At the r2SCAN ΔSCF on r2SCAN+rVV10 geometries level, a Si atom (in C6H14NSi; bonded to N and 2 C, and to O of the surface) of the adsorbed product of the step O-H* + SiMe3(NC4H8) → O-SiMe2(NC4H8)* + CH4 on amorphous SiO2 with 4.1 OH per nm² (coverage 0.69 per nm²) (remark: its lab check passed, but had no case like this; one small patch, and a learned potential made the glass; the surface is metastable, as it has a lower form; the product may have lower forms) shows a Si 2p3/2 core-level binding energy (CLBE, from the surface's pre-adsorption vacuum level, aligned to one measured peak) of 107.02 eV, a Si 2p3/2 CLS relative to the substrate component of -1.84 eV, an initial-state component of the Si 2p3/2 binding energy shift with respect to the substrate line of -1.61 eV and a Si 2p3/2 final-state shift vs. the substrate line of -0.23 eV. At the r2SCAN-D4/SMD//B3LYP-D4 level, acid attack by aqueous H₃O⁺ on the silicon nitride model cluster SiF₃-NHSiH₃ with hydrolysis of its Si–N bond (3 additional explicit water molecules, 1 M etchant, associative mechanism) (remark: this method missed its lab check; probably too high, as the hydronium must stay beside the bond; ωB97M-V's Si-N barriers are far below those from measured etch rates) shows a ΔG‡ at 25 °C (maximum rise in G from the reactants or any prior minimum) of 49.0 kJ mol⁻¹ and a decadic logarithm of the Eyring–Polanyi rate per bond in s⁻¹ at 25 °C with etchant at 1 mol dm⁻³ of 4.2. According to r2SCAN+rVV10, (0001)-oriented wurtzite GaN between shorted (111)-oriented silver electrodes (idealized single-domain stack with sharp interfaces, film of 8 cation planes, its in-plane lattice imposed on cubic close-packed Ag) (remark: not checked against measurements) has a min. principal electrode strain for lattice matching to the film (tensile > 0) of -2.9 % and a max. principal electrode strain for lattice matching to the film (tensile > 0) of -2.9 %. At the RPBE ΔSCF on r2SCAN+rVV10 geometries level, a C atom (bonded to H, N and C; one of 2 alike) of intact adsorbed pyridine on Ru(0001) with a quarter monolayer of atomic oxygen adsorbed at hcp hollows in a (2×2) arrangement (adsorption density 0.99 nm⁻²) (remark: not checked against measurements) shows a core-level C 1s binding-energy shift (relative to C bonded to H, N and C in gaseous pyridine, after adding the adsorbate-free surface's work function) of -1.28 eV. At the r²SCAN level, a Si dangling bond (Si₂Ge back-bonds) near the interface of SiO₂ with Si₀.₅Ge₀.₅(001) strained to the Si lattice (Si₀.₅Ge₀.₅ side of interface 2, d = 0.8 Å) (remark: one site in one model; shallow levels aren't counted) shows a preferred charge state in the p-type limit (Fermi level at the Si₀.₅Ge₀.₅ VBM) of 0.00 e and a charge state with the lowest formation energy for EF at the CBM of Si₀.₅Ge₀.₅ of -1 e. At the optB88-vdW//r2SCAN+rVV10 level, MoCl5 adsorbed on pristine W(110) (1.13 nm² periodic slab model) (remark: not checked against measurements; a lower, reacted state exists) shows a ΔE_ads for the molecularly adsorbed state (negative = stable) of -6.05 eV. At the GGA-PBEsol level, lanthanum-doped wurtzite AlN (8.33% of cation sites) ((0001) film, +1% epitaxial strain, one Al₄₄La₄N₄₈ SQS supercell) (remark: the same calculation in r2SCAN+rVV10 missed its lab check) shows a squared thickness-mode coupling factor k_t² of 9.5 %. At the r²SCAN level, t-phase Hf₀.₅Zr₀.₅O₂ (P42/nmc) doped with 12.5% Al (cation-site basis) and 6.25% F (anion-site basis) (cell and ions relaxed to zero stress, single Hf₁₄Zr₁₄Al₄O₆₀F₄ SQS cell) (remark: not checked against measurements; the tetragonal cell is distorted, and is tetragonal only on average) shows a one third of the trace of the optical dielectric tensor of 4.53. At the r2SCAN+rVV10 level, tetragonal (P42/nmc) ZrO2 with Y on 3.12% of the cation sites and Ta on 3.12% of the cation sites (stress-free, one quasi-random Zr30YTaO64 cell) (remark: not checked against measurements) shows a shortest pseudocubic lattice parameter of 5.084 Å, an intermediate-length cell edge in the pseudocubic setting of 5.088 Å and a length of the longest pseudocubic cell edge of 5.206 Å. At the r²SCAN level, an O atom (neighbours Ga at 1.84 Å (which has 4 O), Ga at 1.86 Å (4 O), In at 2.19 Å (5 O)) in amorphous InGaZnO₄ cooled from the melt at 3 K/ps (quenched structure 2, no defects) (remark: not checked against measurements; a learned potential made the glass) shows an initial-state O 1s core-level binding energy shift relative to the O average in the defect-free film of 0.18 eV. According to DD-RSH-CAM, Ti at the Li position in LiNbO3-type lithium tantalate (remark: less sure for a partly filled d or f shell; a charge may not be stable; this method missed its lab check) has a charge-state transition level (1+/0) referenced to the VBM of 5.97 eV, a charge-state transition level (1+/0) under the CBM of 0.65 eV, a charge-state transition level (0/1-) referenced to the VBM of 6.09 eV and a charge-state transition level (0/1-) under the CBM of 0.53 eV. At the B3LYP-D4/C-PCM level, the first intermediate in the aqueous cleavage of the Sb-O bond of Sb(OH)2-OSb(OH)2 (a cluster model of the native oxide of a III-V compound of Sb) by F⁻ (3 further explicit waters, etchant at 1 mol/L, associative path; at this point: adduct) shows an antimony–oxygen separation along the bond to the leaving group of 2.007 Å, an interatomic distance between Sb and F in the new bond of 2.335 Å and an angle between the newly bound group and the leaving group at the reaction center of 84 degrees.